According to r2SCAN shifted to the HSE06 gap, CaZn₂(AsO₄)₂ (space group P1̄, No. 2) has a direct absorption onset at α = 1 μm⁻¹ of 5.29 eV, a theoretical onset energy in excess of the band gap E_g of 0.35 eV, a direct absorption onset at α = 10 μm⁻¹ of 5.95 eV, a direct-transition absorption coefficient α(589 nm) of 0.00 per μm and a η_max of an ideal 0.5 μm thick solar cell (direct transitions only) of 0.0 %. At the r2SCAN+U shifted to the HSE06 gap level, manganous phosphate (space group P2₁/c, No. 14) shows a direct absorption onset at α = 1 μm⁻¹ of 5.75 eV, a theoretical onset energy in excess of the band gap E_g of 1.13 eV, a direct absorption onset at α = 10 μm⁻¹ of 6.74 eV, a direct-transition absorption coefficient α(589 nm) of 0.00 per μm and a η_max of an ideal 0.5 μm thick solar cell (direct transitions only) of 0.0 %. According to r2SCAN+U shifted to the HSE06 gap, nickel(II) phosphate (space group Cmce, No. 64) has a direct absorption onset at α = 1 μm⁻¹ of 5.14 eV, a theoretical onset energy in excess of the band gap E_g of 0.23 eV, a direct absorption onset at α = 10 μm⁻¹ of 5.53 eV, a direct-transition absorption coefficient α(589 nm) of 0.00 per μm and a η_max of an ideal 0.5 μm thick solar cell (direct transitions only) of 0.0 %. According to r2SCAN shifted to the HSE06 gap, ZnAlBS₄ (space group I4̄, No. 82) has a direct absorption onset at α = 1 μm⁻¹ of 4.49 eV, a theoretical onset energy in excess of the band gap E_g of 0.41 eV, a direct absorption onset at α = 10 μm⁻¹ of 4.84 eV, a direct-transition absorption coefficient α(589 nm) of 0.00 per μm and a η_max of an ideal 0.5 μm thick solar cell (direct transitions only) of 0.0 %.